{"compound": "Ni2AgS4", "space_group": "P2/m", "system": "-1.6% biaxial strain in the (001) plane", "method": "r²SCAN", "DOS within ~0.4 eV of E_F [states/eV per atom]": 0.358, "strain energy per atom [meV atom⁻¹]": 3.793, "mean in-plane stress (negative in compression) [GPa]": -2.078}
{"compound": "AuAgPd2W2", "space_group": "Imma", "method": "GGA-PBEsol", "DOS within ~0.4 eV of E_F [states/eV per atom]": 0.448}
{"compound": "chromium ditelluride", "space_group": "C2/m", "system": "at the lattice parameters of VTe2", "method": "rev-vdW-DF2", "DOS within ~0.4 eV of E_F [states/eV per atom]": 0.595, "electron spin polarization in an energy window around E_F [%]": 53.96, "largest local spin magnetic moment μ_spin [Bohr magnetons]": 2.573}
{"compound": "MgTaRuCu", "space_group": "P4222", "method": "TASK", "DOS within ~0.4 eV of E_F [states/eV per atom]": 0.527}
{"compound": "PdPt2Se6", "space_group": "P-31m", "system": "P-31m atomic arrangement with 67% mixed pairs", "method": "rVV10", "DOS within ~0.4 eV of E_F [states/eV per atom]": 0.337}
{"compound": "Al4CoNb2", "space_group": "Cm", "system": "ferromagnetic (010) planes stacked antiferromagnetically", "method": "HSEsol", "DOS within ~0.4 eV of E_F [states/eV per atom]": 0.246, "largest local spin magnetic moment μ_spin [Bohr magnetons]": 1.812}
{"compound": "TaHf3S2Te5Se", "space_group": "Pm", "system": "+3% biaxial strain in (010), no Poisson relaxation", "method": "DFT-LDA", "DOS within ~0.4 eV of E_F [states/eV per atom]": 0.420}
{"compound": "Co4SiGe", "space_group": "Pmn2_1", "method": "r2SCAN+rVV10", "DOS within ~0.4 eV of E_F [states/eV per atom]": 0.703, "electron spin polarization in an energy window around E_F [%]": -38.92, "largest local spin magnetic moment μ_spin [Bohr magnetons]": 1.140}
{"compound": "Ge5CdSe4Te2", "space_group": "Pmm2", "method": "DFT-LDA", "DOS within ~0.4 eV of E_F [states/eV per atom]": 0.376}
{"compound": "Nb3TiSi2Sn2", "space_group": "P3m1", "method": "OFR2", "DOS within ~0.4 eV of E_F [states/eV per atom]": 0.524}
{"compound": "CoHfSi", "space_group": "Pnma", "system": "strained +3.6% in shear between [001] and [100]", "method": "GGA-PBEsol", "DOS within ~0.4 eV of E_F [states/eV per atom]": 0.684, "strain energy per atom [meV atom⁻¹]": 6.849, "shearing stress (τ) [GPa]": 4.247}
{"compound": "GaB5P6", "space_group": "P3m1", "system": "-1.5% (10-10) biaxial strain", "method": "MS-B86bl", "DOS within ~0.4 eV of E_F [states/eV per atom]": 0.070}
{"compound": "IrRuO4", "space_group": "Pmn2_1", "system": "+1.2% (001) biaxial strain", "method": "MS1", "remark": "doubtful: the average over energy may be far from the value at the Fermi level itself, and can even change the other way", "DOS within ~0.4 eV of E_F [states/eV per atom]": 0.436}
{"compound": "Pt10TiZrP2", "space_group": "I4/mmm", "method": "r²SCAN", "DOS within ~0.4 eV of E_F [states/eV per atom]": 0.463}
{"compound": "Al6N3P2As", "space_group": "Pmm2", "system": "at p = 16 GPa", "method": "r²SCAN", "DOS within ~0.4 eV of E_F [states/eV per atom]": 0.095}
{"compound": "Al3Zn4Rh4Ir4Ge", "space_group": "P-42m", "method": "GGA-PBEsol", "DOS within ~0.4 eV of E_F [states/eV per atom]": 0.236}